Compound & Symmetry & System & Functional & Remark & Result \\
\hline
MgIn₂SnO₆ & R3 & - & HSEsol & - & computed band gap 3.56 eV \\
BeS & P63mc & - & HSE06 hybrid DFT & - & computed Eg (direct) 5.73 eV \\
Cu₂CoAlO₄ & P3̄m1 & - & r2SCAN meta-GGA & - & cell volume per atom 9.8 Å^3/atom \\
ordered In₀.₈Ga₀.₂ & I4/m & - & r²SCAN+rVV10 & - & plasma frequency along the a axis 9.91 eV; plasma energy along the b direction 9.91 eV; c-axis plasma frequency 9.74 eV; ωp (maximum over directions) 9.91 eV \\
Bi2Sb & I4/mmm & (103) surface & r²SCAN+rVV10 & - & surface energy per unit area 0.40 J/m² \\
Cs₂LiTaO₄ & Pca2₁ & - & r²SCANh & - & static εr 9.5 \\
NiTi₂O₅ & Cmcm & - & r²SCAN+U & - & total magnetic moment per atom 0.00 Bohr magnetons per atom \\
TlAlGeSiO₆ (110) surface & I4₁/a & - & r2SCAN meta-GGA & - & surface energy per unit area 1.07 J/m² \\
Cu₃Zn₂Ga & P4/mmm & - & G0W0 from r²SCAN & - & inelastic lifetime τ of 2 eV electrons in the G0W0 approximation 25.8 fs; λ_IMFP of electrons at an energy of 2 eV (G0W0) 26.8 nm; λ_IMFP of electrons at an energy of 5 eV (G0W0) 5.5 nm; quasihole lifetime at 2 eV from one-shot GW 18.2 fs; inelastic mean free path (IMFP) of 2 eV holes from G₀W₀ 10.7 nm \\
Co₄Be₁₆Al₃ & P4̄3m & - & r2SCAN meta-GGA & - & rigidity modulus 151 GPa; elastic modulus 334 GPa \\
Nb₈V₂Tc₄O₇ & P4/mmm & - & r2SCAN meta-GGA & - & mass per unit volume 8.18 g/cm3; ΔE vs. competing phases 124 meV per atom; atomization energy per atom 6.55 eV per atom; DOS at EF 0.50 per eV per atom \\
Sm₃O₄F & R3̄m & - & HSE06 hybrid DFT & 4f levels left out & computed Eg (direct) 5.93 eV \\
rock-salt gallium(II) telluride (111) surface & - & - & r²SCAN+rVV10 & - & surface energy per unit area 0.39 J/m² \\
NbMo4N3 & C2/m & - & DFT-LDA & - & total magnetic moment per atom 0.00 Bohr magnetons per atom \\
CuAuWTe₄ & I222 & - & r2SCAN meta-GGA & - & rigidity modulus 13 GPa; elastic modulus 32 GPa \\
HfAs₂S₂ (0001) surface & R3̄m & - & r²SCAN+rVV10 & - & surface energy per unit area 0.14 J/m² \\